r²SCAN run on zinc-blende ZnS (F-43m, cubic), In-for-Zn substitution (InZn), 1 in 16 finished: net spin moment of the cell = 0.925 μB, largest spin moment on one atom = 0.249 μB
PBEsol run on Cu2GaAlO4 (P-3m1, trigonal), Hg-for-Al substitution (HgAl), 1 in 4 finished: net spin moment of the cell = 1.003 μB, largest spin moment on one atom = 0.119 μB
PBE run on ordered In0.5Ga0.5P (P3m1, trigonal), Zn-for-Ga substitution (ZnGa) (site 1 of 3), 1 in 9 (remark: doubtful) finished: net spin moment of the cell = 0.244 μB, largest spin moment on one atom = 0.016 μB
rev-vdW-DF2 run on WMoSTe3 (P-3m1, trigonal), neutral W vacancy (VW), 36-atom cell (remark: doubtful) finished: net spin moment of the cell = 0.003 μB
PBE run on rhombohedral BiFeO3 (R3c, rhombohedral), Si-for-Bi substitution (SiBi), 1 in 6 finished: net spin moment of the cell = 1.002 μB, largest spin moment on one atom = 3.799 μB
PBE run on ordered Ga1.5Al0.5O3 (R3, rhombohedral), Pb-for-Al substitution (PbAl), 1 in 4 finished: net spin moment of the cell = 0.924 μB, largest spin moment on one atom = 0.231 μB
rVV10 run on GeSi2N4 (Pm, monoclinic), C-for-N substitution (CN) (site 4 of 8), 1 in 16 finished: net spin moment of the cell = 1 μB, largest spin moment on one atom = 0.357 μB
r²SCAN run on AlN, Mg-for-Al substitution (MgAl), 1 in 18 finished: net spin moment of the cell = 0.969 μB, largest spin moment on one atom = 0.171 μB
MS2 run on beta-cristobalite SiO2 (I-42d, tetragonal), neutral Si vacancy (VSi), under +1% of biaxial strain in the (001) plane, 24-atom cell finished: net spin moment of the cell = 4 μB, largest spin moment on one atom = 0.517 μB
LDA run on InGa2P3 (I-4m2, tetragonal), neutral In vacancy (VIn), 30-atom cell finished: net spin moment of the cell = 1.015 μB, largest spin moment on one atom = 0.164 μB
PBE run on K6BiSbS8 (Cm, monoclinic), Sr-for-K substitution (SrK) (site 1 of 4), 16.7% Sr finished: net spin moment of the cell = 1 μB, largest spin moment on one atom = 0.149 μB
B3LYP run on ZnCo2S4 (I41/amd), Sb substituting for Zn, 1 in 4 (remark: doubtful) finished: net spin moment of the cell = 1 μB
mBJ run on Li2TaNbO6 (R3, rhombohedral), neutral Nb vacancy (VNb), 40-atom cell finished: net spin moment of the cell = 5 μB, largest spin moment on one atom = 0.901 μB
PBE+D3 run on InGaAlAs3 (Pmm2, orthorhombic), Cd-for-In substitution (CdIn), 1 in 4 (remark: doubtful) finished: net spin moment of the cell = 0.025 μB, largest spin moment on one atom = 0.004 μB
PBEsol+D3 run on SbAsO4, F-for-O substitution (FO) (site 3 of 3) in a sheet, 1 in 16 finished: net spin moment of the cell = 1 μB, largest spin moment on one atom = 0.380 μB
r²SCAN run on Al3PAs2 (P3m1, trigonal), neutral P vacancy (VP), 24-atom cell (remark: doubtful: the moment doesn't fit the electron count, so bands are partly filled on this k-mesh) finished: net spin moment of the cell = 0.778 μB, largest spin moment on one atom = 0.053 μB
PBE run on t-ZrO2, neutral Zr vacancy (VZr), 24-atom cell finished: net spin moment of the cell = 4 μB, largest spin moment on one atom = 0.676 μB
LDA run on ordered HgSe0.5Te0.5 (P3m1, trigonal), Mn-for-Hg substitution (MnHg) (next to 1 Se and 3 Te), 1 in 18 (remark: doubtful: the moment doesn't fit the electron count, so bands are partly filled on this k-mesh) finished: net spin moment of the cell = 4.75 μB, largest spin moment on one atom = 4.521 μB
PBE run on ordered CsI0.5Br0.5 (I4/mmm, tetragonal), neutral Br vacancy (VBr), under -0.8% of biaxial strain in the (001) plane, 32-atom cell (remark: doubtful) finished: net spin moment of the cell = 0.001 μB, largest spin moment on one atom = 0.000 μB
PBE run on ZnSiN2 (P3m1), Ga substituting for Zn, 1 in 9 (remark: doubtful: the moment doesn't fit the electron count, so bands are partly filled on this k-mesh) finished: net spin moment of the cell = 0.531 μB, largest spin moment on one atom = 0.016 μB
SCAN run on rutile GeO2 (P42/mnm, tetragonal), As-for-O substitution (AsO), 1 in 16 finished: net spin moment of the cell = 1 μB, largest spin moment on one atom = 0.343 μB
PBE run on InVO4-V, neutral vanadium antisite on the In site, 24-atom cell finished: net spin moment of the cell = 2 μB
HSE03 run on Al5GaN6 (P3m1), C substituting for N (site 6 of 6), 1 in 24 (remark: doubtful) finished: net spin moment of the cell = 1 μB
LDA run on sinoite (Si2N2O), Ga-for-Si substitution (GaSi), 12.5% Ga (remark: doubtful) finished: net spin moment of the cell = 0.000 μB, largest spin moment on one atom = 0.000 μB
PBEsol run on TiGeSi2O8 (Immm), neutral O vacancy (next to 2 Si and 1 Ti), 36-atom cell (remark: doubtful: the moment doesn't fit the electron count, so bands are partly filled on this k-mesh) finished: net spin moment of the cell = 0.963 μB, largest spin moment on one atom = 0.259 μB
PBE run on ordered Ge0.5Si2.5N4 (Pm, monoclinic), Ga-for-Si substitution (GaSi) (site 4 of 5), 20% Ga finished: net spin moment of the cell = 0.936 μB, largest spin moment on one atom = 0.310 μB
PBEsol run on BaTiO3 (Pm, monoclinic), neutral O vacancy (VO) (next to 2 Ti), 30-atom cell (remark: doubtful: the moment doesn't fit the electron count, so bands are partly filled on this k-mesh) finished: net spin moment of the cell = 1.316 μB, largest spin moment on one atom = 0.185 μB
PBE run on Mg2GaAl3O8 (R-3m, rhombohedral), Ge-for-Al substitution (GeAl), 1 in 6 (remark: doubtful) finished: net spin moment of the cell = 0.360 μB, largest spin moment on one atom = 0.234 μB
rSCAN run on Ga2AlAs3 (Cm), neutral As vacancy (next to 1 Al and 3 Ga), 30-atom cell finished: net spin moment of the cell = 1 μB, largest spin moment on one atom = 0.162 μB
AM05 run on YBi2O4Cl (P4/mmm, tetragonal), Cd-for-Bi substitution (CdBi), 25% Cd (remark: doubtful) finished: net spin moment of the cell = 0.063 μB, largest spin moment on one atom = 0.012 μB
PBE run on tungstenite (WS2) (P63/mmc, hexagonal), Fe-for-W substitution (FeW), 1 in 8 finished: net spin moment of the cell = 2 μB, largest spin moment on one atom = 2.046 μB
PBEsol run on La5LuO9 (Cm, monoclinic), N-for-O substitution (NO) (site 2 of 9), 5.56% N finished: net spin moment of the cell = 0.999 μB